Computed values

alpha-NaS (space group P-62m) (+2% biaxial strain in the (0001) plane) was studied in PBE+D3(BJ), where its computed band gap equals 0.90 eV. Within PBE+D3(BJ), delta-Sb2Te ((0001) plane strained biaxially by -0.5%) is found to have a strain energy per atom of 0.411 meV per atom and a direction-averaged in-plane stress σip (positive for tension) of -0.390 GPa. titanium tin nitride (TiSnN2) (space group R-3m, No. 166) (pressure: 7.5 GPa) was studied in AM05, where its cell volume per atom equals 11.5 Å³/atom. Within PBEsol, BaY2Zr (space group P-6m2) is found to have a lattice parameter along the a axis of 3.530 Å, a c-axis lattice parameter of 11.80 Å, a density of 5.296 g/cc, a mean NN distance of 3.328 Å, a d_min(Ba–first shell) of 3.530 Å and a d_max from Ba to its first coordination shell of 3.927 Å.